LDA (VWN) run on LaAu2 in P6/mmm, (10-11) surface, 10.8 Å film (remark: doubtful: it includes the strain energy of another functional's geometry) finished: surface energy = 0.92 J/m2
PBEsol run on (001) beta-iron tetraphosphide surface, slab thickness = 19.2 Å (remark: doubtful) finished: surface energy = 1.07 J/m2
MACE-MPA-0+D3(BJ) (machine-learned potential) run on (0001) GaAlO3 surface in R-3, #148, slab thickness = 13.4 Å finished: surface energy = 1.43 J/m2
PET-OMat-S (machine-learned potential) run on (100) NbTiO4 surface in I-4m2, #119, slab thickness = 5.9 Å finished: surface energy = 0.60 J/m2